Computed values

formula  space group  theory  bulk modulus B [GPa]
Cu2TiSe3  C2/m  r2SCAN+rVV10  61
Cu3GeSe4  I-42m  r²SCAN  72